Computed values

formula & space group & system & method & remark & result & observed \\
\hline
L12 Ni3In & - & (111) face, t_film = 6.5 Å & DFT (PBE) & - & net moment 0.2 μB per atom & - \\
MnP-type platinum monosilicide & - & (010) face, t_film = 9.1 Å & DFT (PBE) & - & surface energy 1.4 J/m² & - \\
trigonal Ga4Te2SeS & P3m1, trigonal & neutral missing S atom (VS), 32-atom cell, chemical potentials of the pure elements & PBEsol+D3(BJ) & doubtful: it includes the strain energy of another functional's geometry & defect formation energy 3.7 eV & - \\
MoSeTe & Pmn21 & sheet, 2 layers & DFT (LDA) & doubtful & work function 4.6 eV & - \\
MnP-type NiSi & Pnma & (001) surface, 13.8 Å film & DFT (PBE) & - & work function 4.5 eV & NiSi (Pnma): work function = 4.82 eV \\
MgGeO3 & C2/m & - & DFT (PBEsol) & - & shortest distance between two atoms 1.736 Å & - \\
hexagonal Pd2As & - & Ge substituting for As (GeAs) (site 1 of 2), 16.7% Ge substitution & AM05 & - & density of states within about 0.4 eV of the Fermi level 0.473 states/eV per atom & - \\
rhombohedral ScAlGa2O6 & R3, rhombohedral & - & DFT (PBE) & doubtful: it includes the strain energy of another functional's geometry & energy of formation -2.5 eV per atom & - \\
rhombohedral Co3PdGeSi3 & R3, rhombohedral & Sb substituting for Ge (SbGe), 1 of 4 replaced & PET-OMat-S (machine-learned potential) & - & substitution energy 1.4 eV & - \\
monoclinic LiAgCO3 & P21, monoclinic & - & DFT (r2SCAN) & doubtful: it includes the strain energy of another functional's geometry & energy of mixing from Ag2CO3 and Li2CO3 in the P21/m structure 10.88 meV/atom & - \\
GeHfO4 & Cmmm & (100) surface, 6.6 Å film & HSE06@PBE & - & theoretical band gap 3.3 eV & - \\
rhombohedral ScInAl2O6 & R3, rhombohedral & - & vdW-DF-cx & doubtful & hole mass (harmonic mean over directions) 1.671 m_e & - \\
β-MoNi4 & - & (110) face, t_film = 8.1 Å & DFT (LDA) & - & work function 4.6 eV & - \\
triclinic CaMgGe4O10 & P1, triclinic & - & DFT (PBE) & - & energy of formation -2.0 eV per atom & - \\
monoclinic BST 50/50 & Pm, monoclinic & neutral native O interstitial (O_i), 30-atom cell, chemical potentials of the pure elements & DFT (PBE) & doubtful: it includes the strain energy of another functional's geometry & defect formation energy 2.0 eV & - \\
InScNP & R3m & (11-20) surface, 3.8 Å film & DFT (PBE) & doubtful: it includes the strain energy of another functional's geometry & surface energy 0.4 J/m² & - \\